Relaxed structures from a DFT study of Os on Pd's site in free-standing monolayer PdSe2 (pentagonal)

They can include metastable forms and reference structures, such as a clean host or a free molecule. Learned potentials proposed many of the starting structures, and made any amorphous part.

A slab (OsPd23Se48, charge -1, net moment 1 μB), relaxed in HSE06:
72
Lattice="17.0428 11.6918 0 -17.0428 11.6918 0 0 0 17" pbc="T T F"
Se -1.274 1.384 7.746
Se -2.872 4.325 7.71
Se -1.244 7.241 7.742
Se 2.848 4.333 7.754
Se -6.931 7.244 7.771
Se 10.127 7.234 7.765
Se 4.453 7.255 7.751
Se -14.185 10.184 7.803
Se -8.524 10.15 7.797
Se -2.85 10.162 7.765
Se 2.835 10.169 7.759
Se 8.515 10.167 7.757
Se 14.205 10.174 7.761
Se -12.627 13.106 7.791
Se -6.913 13.09 7.774
Se -1.245 13.082 7.769
Se 4.435 13.091 7.779
Se 10.112 13.083 7.761
Se -8.526 16.001 7.796
Se -2.843 16.006 7.797
Se 2.838 16.006 7.793
Se 8.507 16.011 7.757
Se -1.254 18.907 7.79
Se 4.412 18.946 7.824
Pd -0.638 3.625 8.443
Pd 5.066 3.642 8.509
Pd -9.145 6.546 8.518
Pd -3.467 6.549 8.481
Pd 2.229 6.561 8.471
Pd 7.904 6.553 8.504
Pd -6.298 9.47 8.516
Pd -0.627 9.47 8.488
Pd 5.055 9.481 8.496
Pd 10.734 9.471 8.496
Os -14.826 12.394 8.506
Pd -9.124 12.388 8.522
Pd -3.462 12.39 8.513
Pd 2.216 12.393 8.508
Pd 7.894 12.397 8.501
Pd 13.557 12.399 8.49
Pd -6.303 15.317 8.527
Pd -0.623 15.306 8.526
Pd 5.058 15.317 8.522
Pd 10.729 15.318 8.487
Pd -3.472 18.234 8.524
Pd 2.201 18.226 8.549
Pd -0.634 21.145 8.514
Pd -11.975 9.47 8.563
Se -4.087 2.948 9.207
Se 1.571 2.912 9.209
Se 0.014 5.841 9.184
Se -5.681 5.852 9.227
Se 5.685 5.879 9.236
Se -4.076 8.775 9.245
Se 1.591 8.781 9.222
Se 7.274 8.783 9.227
Se -17.024 11.684 9.221
Se -5.68 11.701 9.249
Se -0.004 11.695 9.235
Se 5.677 11.708 9.247
Se 11.345 11.701 9.241
Se 7.283 14.628 9.241
Se -4.086 20.479 9.23
Se -9.74 8.769 9.29
Se -11.335 11.709 9.265
Se -9.774 14.61 9.261
Se -4.084 14.618 9.263
Se 1.598 14.617 9.259
Se -0.02 17.532 9.274
Se 5.676 17.547 9.263
Se -5.696 17.552 9.263
Se 1.585 20.454 9.266

A slab (OsPd23Se48, charge -2), relaxed in r2SCAN+rVV10:
72
Lattice="16.9274 11.692 0 -16.9274 11.692 0 0 0 18" pbc="T T F"
Se -1.286 1.38 8.095
Se -2.9 4.345 8.06
Se 2.851 4.337 8.125
Se -1.236 7.259 8.119
Se 4.446 7.269 8.147
Se 10.081 7.231 8.222
Se -2.855 10.177 8.222
Se 2.808 10.19 8.186
Se 8.454 10.177 8.197
Se 14.118 10.173 8.201
Se 10.05 13.088 8.218
Se 8.425 16.023 8.245
Se -6.892 7.253 8.264
Se -12.553 13.088 8.35
Se -6.859 13.093 8.268
Se -1.228 13.094 8.259
Se 4.414 13.115 8.273
Se -8.482 15.993 8.289
Se -2.828 16.007 8.318
Se -1.229 18.894 8.322
Se -8.496 10.143 8.361
Se -14.066 10.205 8.418
Se 2.814 16.029 8.357
Se 4.392 18.966 8.444
Pd -0.655 3.621 8.795
Pd -3.446 6.554 8.908
Pd 2.222 6.56 8.862
Pd -0.628 9.471 8.927
Pd 5.021 9.488 8.941
Pd 13.456 12.403 8.923
Pd 5.034 3.652 8.986
Pd 7.855 6.557 8.973
Pd -6.254 9.469 9.039
Pd 10.663 9.473 8.967
Os -14.727 12.395 9.014
Pd -3.439 12.391 9.023
Pd 2.201 12.394 9.008
Pd 7.841 12.397 8.985
Pd -6.262 15.316 9.048
Pd 10.655 15.32 8.954
Pd -3.453 18.232 9.048
Pd -0.632 21.137 9.038
Pd -9.077 6.542 9.087
Pd -9.054 12.386 9.087
Pd -0.618 15.301 9.079
Pd 5.031 15.319 9.082
Pd -11.869 9.475 9.22
Pd 2.18 18.229 9.158
Se 1.539 2.893 9.608
Se -4.03 2.957 9.638
Se 0.008 5.823 9.57
Se -5.634 5.844 9.725
Se 5.631 5.894 9.701
Se -4.025 8.764 9.749
Se 1.587 8.761 9.659
Se 7.232 8.784 9.702
Se -16.902 11.701 9.674
Se -0.012 11.673 9.741
Se 11.26 11.698 9.741
Se -4.045 20.489 9.729
Se -5.648 11.697 9.785
Se 5.632 11.698 9.756
Se -9.713 14.615 9.817
Se -4.053 14.609 9.817
Se 1.595 14.598 9.831
Se 7.26 14.614 9.78
Se -5.68 17.557 9.797
Se -9.62 8.75 9.94
Se -11.236 11.715 9.921
Se -0.043 17.519 9.876
Se 5.643 17.53 9.887
Se 1.551 20.451 9.899

A slab (OsPd23Se48, charge -2, net moment 2 μB), relaxed in r2SCAN+rVV10:
72
Lattice="16.9274 11.692 0 -16.9274 11.692 0 0 0 18" pbc="T T F"
Se -2.735 4.326 7.364
Se -6.923 7.294 7.422
Se 8.481 15.975 7.48
Se -1.142 7.3 7.577
Se -2.831 10.252 7.577
Se -8.562 10.232 7.673
Se 4.41 13.047 7.714
Se 10.16 13.004 7.705
Se 4.239 18.964 7.684
Se 2.822 10.119 7.824
Se -1.246 13.169 7.83
Se 2.746 15.988 7.771
Se -0.731 1.324 7.852
Se -6.975 13.168 7.936
Se 8.548 10.103 7.977
Pd -3.409 6.569 8.106
Se 4.366 7.201 8.085
Se -14.45 10.174 8.076
Se 2.651 4.29 8.228
Pd -9.105 6.536 8.207
Se 10.08 7.219 8.223
Pd 10.724 15.299 8.216
Se -8.558 15.996 8.23
Se -2.817 16.091 8.176
Pd -6.313 9.482 8.302
Se -13.017 13.1 8.336
Pd -0.653 9.526 8.42
Pd 5.019 15.301 8.364
Pd -0.653 3.694 8.508
Pd -12.042 9.464 8.522
Se 14.479 10.162 8.503
Pd -3.467 12.405 8.517
Pd 2.208 12.363 8.526
Pd 7.919 12.382 8.505
Se -1.158 18.97 8.461
Pd 5.024 9.469 8.669
Pd -9.183 12.364 8.657
Pd 13.785 12.423 8.682
Se -5.618 5.866 8.84
Pd 2.106 6.578 8.787
Pd 10.77 9.487 8.814
Pd -0.596 15.303 8.793
Pd 2.206 18.167 8.751
Pd 7.816 6.551 8.921
Os -15.26 12.424 8.862
Pd -6.306 15.309 8.877
Se -3.927 3.04 8.968
Pd 4.842 3.607 8.968
Se -4.073 8.748 8.951
Se 5.632 17.547 9.034
Se -9.768 8.718 9.062
Se 7.277 14.658 9.06
Pd -3.409 18.255 9.066
Se -5.678 11.634 9.229
Se -0.202 5.945 9.313
Se -0.032 11.709 9.27
Se 5.679 11.739 9.26
Se 11.482 11.782 9.296
Se 1.667 14.564 9.349
Se 1.5 8.846 9.353
Se 7.221 8.826 9.52
Se -11.318 11.532 9.511
Se -4.073 14.544 9.504
Se 5.583 5.845 9.621
Se -9.847 14.499 9.615
Pd -0.417 21.042 9.551
Se 1.276 2.977 9.729
Se -5.656 17.51 9.734
Se 0.093 17.417 9.756
Se 1.868 20.312 9.842
Se -4.018 20.516 9.769
Se -16.459 11.378 10.636

A slab (OsPd23Se48, charge -2), relaxed in HSE06:
72
Lattice="17.0428 11.6918 0 -17.0428 11.6918 0 0 0 17" pbc="T T F"
Se -1.293 1.376 7.646
Se -2.9 4.343 7.617
Se 2.863 4.328 7.71
Se -1.242 7.245 7.699
Se 10.133 7.225 7.731
Se 4.462 7.257 7.707
Se 2.83 10.174 7.727
Se 8.515 10.171 7.711
Se 14.225 10.184 7.699
Se 10.107 13.084 7.722
Se 8.498 16.021 7.738
Se -6.941 7.254 7.786
Se -2.858 10.163 7.764
Se -6.913 13.09 7.792
Se -1.247 13.081 7.767
Se 4.431 13.102 7.765
Se -8.536 15.985 7.824
Se -2.839 16.002 7.808
Se 2.842 16.02 7.816
Se -1.254 18.892 7.789
Se -8.534 10.14 7.867
Se -14.152 10.22 7.893
Se -12.657 13.101 7.875
Se 4.405 18.973 7.897
Pd -0.654 3.617 8.34
Pd -3.468 6.551 8.441
Pd 2.237 6.557 8.418
Pd 10.734 9.47 8.445
Pd 13.55 12.404 8.423
Pd 10.726 15.317 8.445
Pd 5.064 3.651 8.519
Pd 7.908 6.555 8.48
Pd -6.294 9.471 8.544
Pd -0.629 9.469 8.462
Pd 5.053 9.485 8.452
Os -14.828 12.394 8.517
Pd -3.46 12.389 8.519
Pd 2.216 12.394 8.493
Pd 7.893 12.398 8.464
Pd -6.303 15.317 8.542
Pd -0.621 15.302 8.536
Pd 5.061 15.319 8.528
Pd -3.475 18.233 8.511
Pd -0.631 21.137 8.493
Pd -9.143 6.544 8.552
Pd -9.118 12.383 8.577
Pd 2.194 18.23 8.587
Pd -11.956 9.479 8.674
Se 1.538 2.879 9.134
Se -4.08 2.956 9.13
Se 0.025 5.819 9.111
Se -17.001 11.686 9.148
Se -5.671 5.842 9.204
Se 5.689 5.898 9.211
Se -4.066 8.768 9.249
Se 1.589 8.771 9.178
Se 7.272 8.787 9.179
Se 0 11.687 9.22
Se 5.679 11.707 9.217
Se 11.341 11.697 9.197
Se 7.291 14.623 9.222
Se -4.078 20.493 9.17
Se -5.674 11.705 9.265
Se -9.789 14.604 9.303
Se -4.083 14.616 9.273
Se 1.601 14.612 9.262
Se -0.033 17.527 9.29
Se 5.676 17.54 9.297
Se -5.702 17.562 9.255
Se 1.566 20.455 9.308
Se -9.707 8.75 9.383
Se -11.312 11.718 9.368

A slab (OsPd23Se48, charge +1, net moment 3 μB), relaxed in rev-vdW-DF2:
72
Lattice="17.0348 11.7633 0 -17.0348 11.7633 0 0 0 18" pbc="T T F"
Se -1.264 1.423 8.217
Se -2.879 4.353 8.214
Se 2.862 4.398 8.181
Se -6.912 7.276 8.211
Se -1.252 7.301 8.188
Se 4.448 7.314 8.21
Se 10.122 7.299 8.202
Se -8.524 10.224 8.192
Se -2.853 10.235 8.196
Se 2.837 10.242 8.235
Se 8.501 10.233 8.215
Se 14.172 10.213 8.225
Se -6.898 13.167 8.181
Se -1.231 13.166 8.211
Se 10.113 13.174 8.225
Se -8.516 16.122 8.162
Se -2.851 16.105 8.208
Se 8.497 16.1 8.247
Se -1.23 19.039 8.248
Se -14.205 10.207 8.343
Se -12.649 13.189 8.28
Se 4.446 13.173 8.267
Se 2.835 16.101 8.288
Se 4.454 19.014 8.3
Os -14.892 12.467 8.832
Pd 5.082 3.675 8.945
Pd -9.127 12.474 8.947
Pd -0.643 3.667 8.954
Pd -9.133 6.581 9.009
Pd -3.471 6.594 8.984
Pd 2.214 6.607 8.965
Pd 7.898 6.592 8.961
Pd -11.954 9.503 9.025
Pd -6.3 9.525 8.965
Pd -0.628 9.533 8.972
Pd 5.061 9.537 9.013
Pd 10.731 9.532 8.984
Pd -3.462 12.471 8.976
Pd 2.213 12.47 9.021
Pd 7.895 12.466 9.011
Pd 13.555 12.465 8.981
Pd -6.298 15.409 8.952
Pd -0.63 15.4 9.001
Pd 10.729 15.411 9.006
Pd -3.462 18.346 8.991
Pd -0.643 21.276 9.028
Pd 5.062 15.402 9.06
Pd 2.217 18.332 9.071
Se 1.601 2.931 9.648
Se -0.021 5.904 9.724
Se 5.676 5.901 9.742
Se -4.075 8.838 9.745
Se -11.327 11.752 9.73
Se -5.69 11.767 9.737
Se -9.723 14.725 9.715
Se -4.079 14.709 9.75
Se -5.693 17.645 9.729
Se -0.014 0.017 9.759
Se -4.083 2.941 9.765
Se -5.694 5.893 9.77
Se -9.716 8.827 9.77
Se 1.594 8.835 9.756
Se 7.294 8.827 9.765
Se -0.022 11.765 9.766
Se 5.674 11.767 9.802
Se 11.333 11.768 9.765
Se 1.587 14.697 9.808
Se 7.295 14.698 9.808
Se -0.024 17.627 9.796
Se 5.696 17.633 9.838
Se 1.561 20.548 9.836
Se -4.085 20.584 9.772

A slab (OsPd23Se48, net moment 2 μB), relaxed in rev-vdW-DF2:
72
Lattice="17.0348 11.7633 0 -17.0348 11.7633 0 0 0 18" pbc="T T F"
Se -1.265 1.407 8.229
Se -2.878 4.346 8.216
Se 2.862 4.395 8.172
Se -6.918 7.281 8.223
Se -1.249 7.295 8.182
Se 4.455 7.313 8.212
Se 10.129 7.295 8.227
Se -8.528 10.223 8.212
Se -2.857 10.231 8.186
Se 2.838 10.239 8.218
Se 8.508 10.236 8.243
Se -12.61 13.173 8.204
Se -6.911 13.173 8.195
Se -1.239 13.169 8.193
Se -8.522 16.12 8.203
Se -2.854 16.113 8.22
Se -14.204 10.24 8.349
Se 14.18 10.229 8.264
Se 4.45 13.174 8.255
Se 10.119 13.17 8.258
Se 2.837 16.103 8.254
Se 8.501 16.103 8.252
Se -1.246 19.045 8.255
Se 4.439 19.041 8.283
Pd -0.646 3.66 8.961
Pd 5.07 3.663 8.951
Pd -9.139 6.583 9.015
Pd -3.467 6.591 8.981
Pd 2.222 6.606 8.958
Pd 7.9 6.594 8.987
Pd -11.959 9.515 9.038
Pd -6.3 9.526 8.974
Pd -0.63 9.531 8.955
Pd 5.059 9.538 9.008
Pd 10.731 9.529 9.019
Os -14.82 12.469 9.002
Pd -9.13 12.47 8.971
Pd -3.465 12.468 8.966
Pd 2.215 12.469 8.996
Pd 7.894 12.47 9.028
Pd 13.56 12.468 9.029
Pd -6.301 15.409 8.98
Pd -0.629 15.4 8.987
Pd 5.059 15.407 9.038
Pd 10.73 15.412 9.021
Pd -3.471 18.344 9.012
Pd 2.208 18.331 9.039
Pd -0.641 21.275 9.05
Se 1.598 2.935 9.652
Se -0.01 5.898 9.714
Se 5.675 5.894 9.744
Se -4.071 8.835 9.742
Se 1.592 8.835 9.74
Se -5.689 11.768 9.738
Se -0.02 11.764 9.737
Se -9.751 14.709 9.737
Se 0.005 0.001 9.798
Se -4.078 2.952 9.786
Se -5.687 5.894 9.772
Se -9.727 8.828 9.782
Se 7.283 8.826 9.776
Se -11.34 11.767 9.772
Se 5.668 11.77 9.8
Se 11.339 11.765 9.802
Se -4.077 14.701 9.754
Se 1.591 14.698 9.775
Se 7.286 14.706 9.807
Se -5.699 17.642 9.772
Se -0.026 17.624 9.785
Se 5.678 17.642 9.813
Se 1.568 20.542 9.828
Se -4.084 20.581 9.797

A slab (OsPd23Se48, charge -1, net moment 1 μB), relaxed in rev-vdW-DF2:
72
Lattice="17.0348 11.7633 0 -17.0348 11.7633 0 0 0 18" pbc="T T F"
Se -1.293 1.415 8.188
Se -2.893 4.362 8.164
Se 2.856 4.379 8.171
Se -6.917 7.294 8.216
Se -1.245 7.301 8.192
Se 4.456 7.31 8.195
Se 10.135 7.283 8.226
Se -8.523 10.221 8.248
Se -2.857 10.235 8.228
Se 2.826 10.24 8.212
Se 8.507 10.233 8.209
Se 14.197 10.241 8.237
Se -6.896 13.179 8.225
Se -1.238 13.171 8.24
Se 4.438 13.177 8.235
Se 10.115 13.165 8.217
Se -8.523 16.105 8.248
Se 8.495 16.111 8.201
Se -12.63 13.172 8.253
Se -2.848 16.111 8.277
Se 2.828 16.112 8.265
Se -1.248 19.035 8.282
Se 4.422 19.059 8.294
Se -14.172 10.261 8.352
Pd -0.663 3.662 8.921
Pd 2.227 6.602 8.944
Pd 5.065 3.663 8.969
Pd -9.136 6.582 8.998
Pd -3.469 6.593 8.974
Pd 7.902 6.592 8.986
Pd -6.292 9.528 8.999
Pd -0.628 9.532 8.98
Pd 5.052 9.54 8.98
Pd 10.727 9.528 8.994
Os -14.82 12.47 9.002
Pd -9.111 12.464 9.012
Pd -3.46 12.468 9.015
Pd 2.215 12.469 9.004
Pd 7.89 12.47 8.984
Pd 13.54 12.475 8.986
Pd -6.297 15.411 9.024
Pd -0.622 15.399 9.035
Pd 5.057 15.407 9.015
Pd 10.72 15.41 8.975
Pd -3.474 18.346 9.039
Pd -0.635 21.275 9.042
Pd -11.944 9.513 9.071
Pd 2.202 18.336 9.062
Se 1.564 2.914 9.651
Se -4.085 2.959 9.733
Se -5.69 5.883 9.748
Se 0.002 5.88 9.698
Se 5.675 5.902 9.738
Se 1.598 8.825 9.739
Se 7.277 8.829 9.745
Se -9.709 8.812 9.814
Se -4.069 8.825 9.773
Se -17.01 11.769 9.751
Se -11.312 11.757 9.809
Se -5.687 11.767 9.773
Se -0.009 11.759 9.769
Se 5.669 11.772 9.768
Se 11.324 11.766 9.777
Se -9.769 14.694 9.776
Se -4.078 14.7 9.806
Se 1.606 14.697 9.797
Se 7.29 14.708 9.758
Se -0.024 17.629 9.822
Se 5.679 17.639 9.793
Se -5.706 17.653 9.802
Se -4.082 20.599 9.773
Se 1.576 20.56 9.836

A slab (OsPd23Se48, charge -2), relaxed in rev-vdW-DF2:
72
Lattice="17.0348 11.7633 0 -17.0348 11.7633 0 0 0 18" pbc="T T F"
Se -1.294 1.392 8.085
Se -2.914 4.374 8.053
Se 2.876 4.367 8.109
Se -1.248 7.306 8.113
Se 4.469 7.317 8.135
Se 10.14 7.278 8.21
Se -2.87 10.241 8.214
Se 8.511 10.242 8.187
Se 14.213 10.237 8.184
Se 2.828 10.254 8.177
Se -1.24 13.175 8.245
Se 10.11 13.171 8.207
Se 8.484 16.125 8.233
Se -6.94 7.3 8.254
Se -8.548 10.209 8.349
Se -12.636 13.17 8.333
Se -6.909 13.176 8.256
Se 4.437 13.197 8.258
Se -8.534 16.092 8.28
Se -2.842 16.108 8.302
Se 2.834 16.131 8.34
Se -1.239 19.013 8.308
Se -14.157 10.267 8.404
Se 4.414 19.086 8.426
Pd -0.66 3.644 8.796
Pd -3.468 6.593 8.911
Pd 2.236 6.599 8.861
Pd -0.632 9.527 8.93
Pd 5.051 9.546 8.941
Pd 13.542 12.477 8.921
Pd 5.066 3.674 8.983
Pd 7.904 6.596 8.972
Pd -6.294 9.526 9.04
Pd 10.73 9.529 8.966
Os -14.821 12.47 9.011
Pd -3.461 12.466 9.021
Pd 2.214 12.469 9.006
Pd 7.89 12.472 8.984
Pd -6.301 15.409 9.046
Pd 10.722 15.412 8.956
Pd -3.475 18.343 9.044
Pd -0.637 21.264 9.036
Pd -9.137 6.582 9.085
Pd -9.112 12.462 9.087
Pd -0.622 15.393 9.073
Pd 5.061 15.411 9.076
Pd -11.945 9.531 9.216
Pd 2.193 18.34 9.156
Se 1.55 2.91 9.617
Se 0.012 5.854 9.585
Se -4.059 2.968 9.652
Se -5.667 5.876 9.738
Se 5.669 5.925 9.71
Se 1.593 8.808 9.672
Se 7.272 8.832 9.712
Se -17.006 11.769 9.686
Se -4.073 20.61 9.734
Se -4.056 8.812 9.763
Se -0.009 11.741 9.751
Se -5.681 11.765 9.794
Se 5.67 11.765 9.764
Se 11.337 11.764 9.75
Se -9.782 14.7 9.831
Se -4.082 14.695 9.823
Se 1.601 14.684 9.835
Se 7.301 14.699 9.787
Se -5.712 17.66 9.805
Se -9.689 8.8 9.947
Se -11.309 11.781 9.929
Se -0.04 17.62 9.883
Se 5.681 17.633 9.89
Se 1.553 20.571 9.911
